Simulation summary

Crystal & Space group & System & Functional & Remark & Result \\
\hline
ordered In$_{0.25}$Al$_{0.75}$As & P-43m & B$_{As}$ center, ordered phase of the alloy & DD-RSH-CAM & - & highest stable charge state 0.00 e; lower limit of the stable charge states -2 e \\
magnesium zinc selenide (MgZn$_3$Se$_4$) & P$\bar{4}$3m & B substituting for Zn, ordered alloy & DD-RSH-CAM & this method missed its lab check & highest stable charge state 1 e; lower limit of the stable charge states -1 e \\
ceria (CeO2) & - & lead atom occupying a cerium lattice site & hybrid DFT (HSE06) & - & highest stable charge state 4 e; lower limit of the stable charge states -2 e \\
stibnite Sb$_2$S$_3$ & - & B$_{Sb}$ center, Wyckoff position 4c, coordinated by 6 S at an average distance of 2.84 Å & r²SCAN+rVV10 with HSE06 band edges & a further charge may be stable & highest stable charge state 0.00 e \\
Al4Sb3As & P-43m & interstitial Na, an ordered alloy & DD-RSH-CAM & a lower state may be missing; this method missed its lab check & highest stable charge state 1 e; lower limit of the stable charge states 0.00 e \\